First-principles data

- niobium nitride (100) [Fm-3m]/lead selenide (100) [Fm-3m]: r2SCAN+rVV10 (remark: this method failed a lab check: work of separation) separation work 0.99 J/m^2
- Sc3InN(110) [Pm-3m]/lanthanum yttrium oxide (001) [Pnma]: r2SCAN+rVV10 (remark: this method failed a lab check: work of separation) separation work 2.21 J/m^2
- aluminum arsenide (110) [F-43m]/AlGaAs2(112) [P-4m2] [zincblende (110)], fit 4: r2SCAN+rVV10 separation work 1.02 J/m^2, shortest cross-interface distance d_min 2.45 Å, interface dipole energy -0.02 eV
- copper diselenide (101) [Pnnm]/ZrIr3(100) [Pm-3m]: r2SCAN+rVV10 separation work 3.50 J/m^2, shortest film–substrate distance 2.50 Å, work function of CuSe2 minus that of ZrIr3 0.52 eV